## Cs$_{2}$AgBiCl$_{6}$ double perovskite, -2.25% isotropic strain within the (001) plane
r2SCAN meta-GGA results
electron effective mass: 0.38 mₑ

## orthorhombic YLuO$_{3}$ in Pnma, +3% equibiaxial strain in (100), other strain components zero
r2SCAN meta-GGA results
electron effective mass: 0.44 mₑ